DFT results

| formula | space group | case | method | ΔV/V [%] |
|---|---|---|---|---|
| Sn3Si7 (tin silicide) | I-4m2, no. 119 | under 1 GPa | r2SCAN meta-GGA | -1.301 |
| chalcopyrite CuInSe2 | I-42d | at 2 GPa | r2SCAN meta-GGA | -2.967 |
| wurtsalt ZnZrN2 | P3m1 | at 5 GPa | r2SCAN meta-GGA | -2.410 |
| Sr2AlO3H | I4mm, no. 107 | under 6 GPa | r2SCAN meta-GGA | -5.047 |
| TiAl3-type Pd3In | I4/mmm, no. 139 | under 7.5 GPa | r2SCAN meta-GGA | -4.090 |
| Ba2SeH2 | P-3m1, no. 164 | under 2 GPa | r2SCAN meta-GGA | -5.376 |
| CrNi2Ag intermetallic | P4/mmm, no. 123 | under 2.5 GPa | r2SCAN meta-GGA | -1.280 |
| Zn2SSe | P-4m2, no. 115 | under 4.5 GPa | HSE06 hybrid DFT | -5.649 |